Calculated properties

## Cd3S2Se (space group Imm2)
revPBE+D3 results
E_f: -0.70 eV per atom

## Mo₂Se₃Te, freestanding sheet
PET-OMAD-S (machine-learned potential) results
E_f: -0.58 eV per atom

## Co₄InAlO₇ (space group #194)
PBE+U results
E_f: -1.83 eV per atom

## MgZnO₂ (space group #8)
DFT (LDA) results
E_f: -2.19 eV per atom